Simulation summary

gaseous AlMe3(py)⁺ (doublet, cation of: trimethyl(pyridine)aluminium) was studied in ωB97X-D3(BJ), where its maximum C–Al–N valence angle equals 110 °.
gaseous AlMe3(NMe3)⁺ (doublet, cation of: trimethyl(trimethylamine)aluminium) was studied in ωB97X-D3(BJ), where its maximum C–Al–N valence angle equals 111 °.